Calculated properties

Ru in P6<sub>3</sub>/mmc, Cu-Cl complex (substitutional Cu and off-center substitutional Cl on two Ru sites), 96-site supercell, 2.81 Å apart, on lattice sites 2.71 Å apart, sharing 1 host neighbour, Cl beside 3 Ru by DFT (r2SCAN) → change in the relaxation volume on pairing 0.1 Å³, largest displacement of a host atom 0.10 Å, Bader charge of Cu 0.07 e, shortest Cu-Ru distance 2.60 Å, displacement of Cu off the lattice site 0.08 Å, Bader charge of Cl -0.48 e
CuAl<sub>2</sub> in I4/mcm, substitutional-interstitial Mn-N pair (Mn on the Cu site), θ phase structure, 96-site supercell, 2.98 Å apart, sharing 2 host neighbours, N beside 4 Al by DFT (r2SCAN) → change in the relaxation volume on pairing -0.1 Å³, largest displacement of a host atom 0.18 Å, Bader charge of Mn -1.60 e, shortest Mn-Cu distance 2.41 Å, displacement of Mn off the lattice site 0.04 Å, Bader charge of N -2.38 e